Calculated properties

We ran RPBE ΔSCF on r2SCAN+rVV10 geometries on a surface Ru atom (bonded to 9 Ru, and to N of the adsorbate; 0.1 Å above the adsorbate-free surface's top heavy atom; one of 2 alike) beside intact adsorbed Sn(NMe2)4 on bare Ru(0001) slab (surface concentration Γ = 0.99 nm⁻²) (remark: its lab check passed, but had no case like this; partly dissociated, with a bond stretched by over 18%; at best metastable, as a reacted form is lower) and found that its BE(Ru 3d5/2) relative to the Fermi edge with single-line experimental calibration is 279.86 eV and its Ru 3d5/2 chemical shift referenced to the substrate's own Ru 3d5/2 line is -0.13 eV.
When a surface Ru atom (bonded to 6 Al and 4 Ru, and to Cl of the adsorbate; 0.1 Å above the adsorbate-free surface's top heavy atom; one of 2 alike) beside intact adsorbed SOCl2 on clean RuAl(110) (surface concentration Γ = 1.00 nm⁻²) is calculated with RPBE ΔSCF on r2SCAN+rVV10 geometries (remark: its lab check passed, but had no case like this; partly dissociated, with a bond stretched by over 18%; its calibration, in a metal, may not carry over; at best metastable, as a reacted form is lower), the BE(Ru 3d5/2) relative to the Fermi edge with single-line experimental calibration is 278.80 eV.